crystal	system	theory	remark	result
SiF₃N(CH₃)₂ on Si-terminated Mo₃Si(110)	-	rev-vdW-DF2	-	r(C–N) within the adsorbate 1.48 Å; r(N–Si) within the adsorbate 1.73 Å; longest Si-F bond length in the adsorbate 1.59 Å
C₂H₂* → CHC* + H* on Mo(110) precovered with 10.7 O/nm²	1.12 nm² of surface per periodic cell	RPBE//rev-vdW-DF2	the layer has a lower arrangement that the search missed; the layer rearranges into a higher form than its reference, and a lower one may exist	forward activation barrier from the adsorbed reactant 1.62 eV; transition-state destabilization relative to the clean surface, both energies referenced to the gas (positive = less stable) 1.27 eV